Simulation summary

1. monoclinic HfO2 (P21/c), N on O's site next to Ta on Hf's site, charge -1, spin 1/2, on the O site with 4 Hf at a mean 2.20 Å, about C1 symmetry: DD-PBE0 on HSE06 geometries summed spin population Σρ(Hf) 0.10 electrons, summed spin population Σρ(N) 0.03 electrons, summed spin population Σρ(O) 0.23 electrons, summed spin population Σρ(Ta) 0.64 electrons
2. HfZrO4 (Pc), Si on Hf's site next to a vacancy of O, polar orthorhombic phase, Hf and Zr in alternate (001) planes, charge -1, spin 1/2, on the O site with 2 Hf and 1 Zr at a mean 2.11 Å, about C1 symmetry: r2SCAN on HSE06 geometries summed spin population Σρ(Hf) 0.08 electrons, summed spin population Σρ(O) 0.30 electrons, summed spin population Σρ(Si) 0.46 electrons, summed spin population Σρ(Zr) 0.15 electrons